Calculated properties

Crystal; System; Method; Remark; Reaction energy for Si doping from alpha-cristobalite, expelling monoclinic-phase HfO2 [eV per Si]; Doping-induced change in the vacuum-level step (face with the higher undoped vacuum level minus face with the lower) [eV]
free-standing (101) slab of tetragonal (P42/nmc) Hf0.5Zr0.5O2 with 6 cation layers; indexed on a 3.6 × 3.6 × 5.2 Å cell, Hf and Zr in alternate planes, 1×2 cell, bare, doped with 1 Si for Hf per 90 Å² cell, dopants in the outermost cation layer at the face with the lower vacuum level before doping; r²SCAN+rVV10; not checked against measurements; 0.441; -0.32